Simulation summary

| Formula | Space group | Case | Theory | Density of states within about 0.4 eV of the Fermi energy [states/eV per atom] | Spin polarization near EF [%] | net μ_spin per cell [μB] | Largest local spin magnetic moment μ_spin [μB] |
|---|---|---|---|---|---|---|---|
| IrO2 | P42/mnm | Cr substituting for Ir, 1 in 8 | TPSS | 0.451 | 6.59 | 1.351 | 2.341 |